Calculated properties

formula, space group, case, theory, remark, result
HfO₄Zr, Pc, "Sr_Hf–Ta_Hf center, polar orthorhombic phase, Hf and Zr in alternate (001) planes, charge -2, spin 1/2, about C1 symmetry, nucleus: Sr with 8 O at 2.26 to 3.08 Å, part of the defect, 3.52 Å from the atom with the most spin", DD-PBE0 on HSE06 geometries, -, N↑ − N↓ in the atom's Voronoi cell 0.000 electrons
aqueous HF + HCl etch step that breaks the Si-O bond of the SiO₂ model cluster Si(OSiH₃)₂(OH)-OH, -, "3 further explicit waters, etchant at 1 mol/L, its parts already together, an alternative to the lowest path found, associative path", ωB97M-V/SMD//B3LYP-D4, this method missed its lab check, largest free energy barrier at 25 °C measured from the reactants or any preceding minimum 61.3 kJ mol⁻¹
SiO₂ over Si₃N₄, -, N atom (bonded to 2 Si at 1.72 to 1.77 Å and 1 Sb at 2.18 Å; bonded to the added Sb; 5.1 Å into the amorphous Si3N4 from the other interface) at a Si dangling bond (backed by three N) with Sb in place of the Si (charge 0; 6.6 Å into the amorphous Si3N4 from the interface) in a stack, r²SCAN ΔSCF on HSE06 geometries, atoms' shifts narrowly missed their lab check; one small model of the interface, ΔBE(N 1s) vs. the interior mean of defect-free amorphous Si₃N₄ -0.33 eV
Si vacancy close to the interface of a Si₀.₇₅Ge₀.₂₅ epilayer pseudomorphically strained to Si(001), -, 3.4 Å into the Si0.75Ge0.25 from interface 1, r²SCAN, one site in one model; a nearby site is lower; a lower state of another sort isn't counted; the same calculation in HSE06 missed its lab check, "E(0/-2) − EV, with EV of Si₀.₇₅Ge₀.₂₅ 0.17 eV"
the reaction Pt(CH3)3(Cp)* → Pt(CH2)(CH3)2(Cp)* + H* on Si-terminated PtSi(011) (axes b < a < c) precovered with 5.7 I per nm², -, 1.58 nm² cell, r²SCAN+rVV10//rev-vdW-DF2, the same calculation in rev-vdW-DF2 missed its lab check on clean surfaces' barriers, apparent activation energy relative to the gas-phase reactant 1.99 eV
a-Ga-Zn-O (cation ratio Ga:Zn = 1:5), -, "O atom (bonded to 4 Zn; 3.59 Å from the defect) (the lower in coupling of 2 such) at interstitial H (charge -1; as a hydroxyl; nearest metals Zn at 2.3 Å, Zn at 2.5 Å, Zn at 2.8 Å, Zn at 3.0 Å and Zn at 3.4 Å)", HSE06 on r²SCAN geometries, "such values missed their lab check; a learned potential made the glass; metals trap two of the electrons, and in HSE06 such forms are almost never as stable as charge +1; includes a lasting rearrangement of the glass", C_Q (e²qQ/h) of ¹⁷O -2.53 MHz
wurtzite GaN co-doped with Ca (33.3% of cation sites) and Nb (16.7% of cation sites), -, "stress-free, one quasi-random Ga24Ca16Nb8N48 cell, uniform polarization reversal through the layered hexagonal structure", HSE06 on r²SCAN+rVV10 geometries, -, theoretical E_gap (at the transition state) 2.07 eV
Rh, Fm3̄m, "Ti randomly substituted for Rh, 5.8 per 100 lattice sites", GGA-PBEsol, -, minimum Ti–Ti nearest-neighbor distance 2.86 angstrom; minimum interatomic distance r_min for Ti-Rh pairs 2.54 angstrom; minimum Rh–Rh nearest-neighbor distance 2.61 angstrom
"MFM capacitor at V = 0 (film: Pca21 Hf₀.₅Zr₀.₅O₂ (001), both electrodes: TaN (111) with Ta termination)", -, "8 cation planes thick, ordered alloy, rock-salt TaN strained to fit the film, abrupt single-domain model, polarization counted from cubic fluorite, with 1/2 O added and 1/2 H added for each outermost cation at its top interface, polarized toward the top interface", TASK on r²SCAN+rVV10 geometries, not checked against measurements; an electrode reconstructed; an electrode reconstructed in the reference capacitor, n-type Schottky barrier shift at the top interface with respect to the stoichiometric case -0.58 eV
zincblende SeZn, F4̄3m, "Al_Zn–N_Se center, charge 0, C3v symmetry, local vibrational mode: the 2nd highest of 4, 2-fold degenerate", r²SCAN, -, harmonic ¹⁴N → ¹⁵N isotope shift for the defect N atom -15.0 cm^-1
the transition state of the gas-phase ligand exchange TiBr4 + TiCl4 → TiBr3Cl + TiBrCl3, -, "singlet path, step 2 of 2", ωB97X-D3(BJ), -, r(Ti–Br) of the scissile bond 3.08 angstrom; Ti-Br MBO (bond broken on reaction) 0.20; r(Ti–Cl) of the scissile bond 2.99 angstrom; Ti-Cl MBO (bond broken on reaction) 0.19; r_Ti–Cl (bond formed during the reaction) 2.21 angstrom; Ti-Cl Mayer bond order (bond formed by the reaction) 1.01
wurtzite AlN, P6₃mc, "K_Al center, net spin 0 μB at charge +2 and 1 μB at charge +1", HSE06 + one-dimensional multiphonon theory, "the spin is unsure; may be a broken-symmetry spin state; the carrier changes its orbital on the way; such values missed their lab check badly, and real capture can be far faster", "direct multiphonon hole capture cross-section at 300 K, charge state +1 5.2e-18 cm²; direct multiphonon hole capture cross-section at 150 K, charge state +1 7.1e-19 cm²; direct multiphonon hole capture cross-section at 450 K, charge state +1 1.2e-17 cm²; Cp (300 K, direct multiphonon capture, defect charge q = +1 before capture) 4.9e-11 cm³/s; thermal activation energy of σp near 300 K, hole capture by the defect in charge state +1 0.06 eV"
monoclinic (P21/c) ZrO2 with Er on 6.25% of the cation sites and compensating vacancies on 1.56% of the O sites, -, "clamped to the polar phase's (001) plane at 0% biaxial strain, in its own lowest orientation, one quasi-random Zr30Er2O63 cell", r²SCAN+rVV10, not checked against measurements, "energy difference from the polar Pca2_1 film, E − E_film(Pca2_1) -19.8 meV per formula unit"
orthorhombic Sb₂Se₃, -, "Bi_Se center, on the 4c site with 3 Sb neighbours at a mean 2.87 Å", DD-RSH-CAM, "spin-orbit coupling matters here, and is left out; a lower state may be missing; this method missed its lab check", (1+/1-) CTL above the VBM 0.82 eV; (1+/1-) CTL below the CBM 0.55 eV
O-vacancy defect near the interface of an amorphous HfO₂ film on amorphous SiO₂, -, "1.3 Å into the amorphous HfO2 from interface 2, total charge 0, reaction: the O vacancy + H2 → 2 H on its cations", r²SCAN+rVV10 + transition-state theory with a kT/h prefactor, one path at one site in one model; not checked against measurements, common logarithm of the zero-point-corrected back-reaction rate in s⁻¹ at 125 °C -15.8; common logarithm of the zero-point-corrected back-reaction rate in s⁻¹ at 400 °C -3.8
layered hexagonal (held flat) AlN with Zn on 8.33% of the cation sites and Hf on 8.33% of the cation sites, -, "clamped to the wurtzite phase's (0001) plane at -1% biaxial strain, one quasi-random Al40Zn4Hf4N48 cell", r²SCAN+rVV10, -, "Q_Bader(Al), mean 2.52 e; Q_Bader(Zn), mean 1.11 e; Q_Bader(Hf), mean 2.32 e; Q_Bader(N), mean -2.39 e"